DFT results

HfFe₂P₂ [P3̄m1] was studied in r²SCAN, where its ⟨V_Bader⟩(Hf) equals 12.9 Å^3, its ⟨V_Bader⟩(Fe) equals 11.5 Å^3 and its ⟨V_Bader⟩(P) equals 18.1 Å^3. KCa(CO₃)₂ [C2/c] was studied in r²SCAN, where its ⟨V_Bader⟩(K) equals 19.2 Å^3, its ⟨V_Bader⟩(Ca) equals 11.8 Å^3, its ⟨V_Bader⟩(C) equals 3.1 Å^3 and its ⟨V_Bader⟩(O) equals 16.4 Å^3. Within r2SCAN+rVV10, C8H12CuN6O6S2 [P21/c] is found to have a ⟨V_Bader⟩(Cu) of 11.2 Å^3, a ⟨V_Bader⟩(C) of 9.1 Å^3, a ⟨V_Bader⟩(O) of 15.5 Å^3, a ⟨V_Bader⟩(N) of 10.4 Å^3, a ⟨V_Bader⟩(H) of 6.4 Å^3 and a ⟨V_Bader⟩(S) of 25.2 Å^3. K₂ZnSnO₄ [I4̄] was studied in r²SCAN, where its ⟨V_Bader⟩(K) equals 19.1 Å^3, its ⟨V_Bader⟩(Zn) equals 11.5 Å^3, its ⟨V_Bader⟩(Sn) equals 13.8 Å^3 and its ⟨V_Bader⟩(O) equals 17.1 Å^3. Within r2SCAN+rVV10, RbTl₂YI₆ [R3] is found to have a ⟨V_Bader⟩(Rb) of 29.5 Å^3, a ⟨V_Bader⟩(Tl) of 34.6 Å^3, a ⟨V_Bader⟩(Y) of 16.1 Å^3 and a ⟨V_Bader⟩(I) of 54.5 Å^3. Within r²SCAN, Sr₂Zn₃Ga₅ [Ibam] is found to have a ⟨V_Bader⟩(Sr) of 19.0 Å^3, a ⟨V_Bader⟩(Zn) of 19.0 Å^3 and a ⟨V_Bader⟩(Ga) of 21.5 Å^3. Within r²SCAN, LaNiAg₂ [Cmcm] is found to have a ⟨V_Bader⟩(La) of 21.9 Å^3, a ⟨V_Bader⟩(Ni) of 15.3 Å^3 and a ⟨V_Bader⟩(Ag) of 21.4 Å^3. CaCo₃ [R3̄m] was studied in r²SCAN, where its ⟨V_Bader⟩(Ca) equals 12.5 Å^3 and its ⟨V_Bader⟩(Co) equals 15.6 Å^3. Within r2SCAN+rVV10, C17H13N3O [P-1] is found to have a ⟨V_Bader⟩(C) of 10.3 Å^3, a ⟨V_Bader⟩(H) of 6.2 Å^3, a ⟨V_Bader⟩(O) of 15.2 Å^3 and a ⟨V_Bader⟩(N) of 16.6 Å^3. Na4YNp3Se8 [R-3m] was studied in r2SCAN+rVV10, where its ⟨V_Bader⟩(Na) equals 9.6 Å^3, its ⟨V_Bader⟩(Y) equals 15.4 Å^3, its ⟨V_Bader⟩(Np) equals 21.9 Å^3 and its ⟨V_Bader⟩(Se) equals 37.6 Å^3. V₆RuRh₅ [P2/m] was studied in r²SCAN, where its ⟨V_Bader⟩(V) equals 9.7 Å^3, its ⟨V_Bader⟩(Ru) equals 17.1 Å^3 and its ⟨V_Bader⟩(Rh) equals 17.3 Å^3. Within r²SCAN, Li₂PtCl₆ [Pnnm] is found to have a ⟨V_Bader⟩(Li) of 3.7 Å^3, a ⟨V_Bader⟩(Pt) of 14.3 Å^3 and a ⟨V_Bader⟩(Cl) of 28.7 Å^3.